First-principles data

Crystal	Functional	Remark	Result
decomposition of adsorbed Al(CH<sub>3</sub>CH(CH<sub>2</sub>)CH<sub>3</sub>)I2 to surface-bound Al(CH<sub>3</sub>CH(CH<sub>2</sub>)CH<sub>3</sub>)I and one I adatom on the Al-terminated (110) surface of Al<sub>3</sub>Ti	harmonic transition-state theory on rev-vdW-DF2	this method missed its lab check on barriers	log10 k<sub>b</sub> (s⁻¹ per site, unit coverages) at 300 °C 11.8; common logarithm of the reaction probability per molecule striking the surface from the gas at 300 °C 0.0
AlI + F⁻ channel of DEA to gaseous AlFI	B2GP-PLYP-D3(BJ)//ωB97X-D3(BJ)	not checked against measurements	thermochemical threshold at 0 K 1.35 eV